DFT results

With MP2 (Psi4), we obtain for C2H4 leaving H3Si-CH2CH2F a barrier of 1.480 eV and a reaction energy of -0.784 eV.
Calculations on C₂F₄ release from H₂FSi-CF₂CF₃ with OrbMol (a learned potential, on PBE0 structures) yield a barrier of 1.863 eV and a reaction energy of 0.005 eV.
Calculations on the process in which HF and CH₃OH jointly react with F₃Si-OH with CCSD(T) (Psi4, basis: jun-cc-pV(T+d)Z, threshold: 0.0001) yield a barrier of -0.308 eV and a reaction energy of -0.275 eV.
With OrbMol (a learned potential, on PBE0 structures), we obtain for CO release from H₂(H₃C)Si-OCF a barrier of 0.612 eV and a reaction energy of -2.195 eV.
With MP2 (PySCF), we obtain for CF3COF leaving (H3SiO)3Si-OCF2CF3 a barrier of 1.595 eV and a reaction energy of -0.028 eV.
Calculations on the reaction of F₃Si-OCH₃ with two HF molecules with OrbMol (a learned potential, on PBE0 structures) yield a barrier of -0.023 eV and a reaction energy of -0.224 eV.
With MP2 (Psi4, basis: jun-cc-pV(Q+d)Z), we obtain for COF₂ release from HF₂Si-OCF₃ a barrier of 1.308 eV and a reaction energy of -0.274 eV.
With OrbMol (a learned potential, on PBE0 structures), we obtain for HF attack on F₃Si–OCH₃ a barrier of 0.652 eV and a reaction energy of -0.224 eV.
With CCSD(T) at the basis limit, we obtain for HF attack on F₂(H₃SiO)Si–OSiH₃ a barrier of 0.874 eV and a reaction energy of -0.099 eV.
With ωB97M-V (PySCF), we obtain for CH2CHF leaving F3Si-CH2CHF2 a barrier of 1.260 eV and a reaction energy of -0.406 eV.
With CCSD(T) at the basis limit, we obtain for the reaction of HF and CH3OH with H2FSi-OCH3 a barrier of -0.238 eV and a reaction energy of -0.311 eV.
With CCSD(T) at the basis limit, we obtain for CF2 leaving (H3C)3Si-CF3 a barrier of 1.706 eV and a reaction energy of 0.726 eV.
With CCSD(T) at the basis limit, we obtain for CO release from (H₃C)₃Si-OCF a barrier of 0.670 eV and a reaction energy of -2.323 eV.
With MP2 (PySCF), we obtain for CF2 inserting at F2Si in an F-capped Si2O2 ring a barrier of 0.017 eV and a reaction energy of -1.849 eV.
With MP2 (Psi4), we obtain for CH2O leaving (HO)(H3C)2Si-OCH2F a barrier of 1.550 eV and a reaction energy of -0.002 eV.
With OrbMol (a learned potential, on PBE0 structures), we obtain for the process in which HF and H₂O jointly react with F₃Si-OSiF₃ a barrier of 0.176 eV and a reaction energy of -0.178 eV.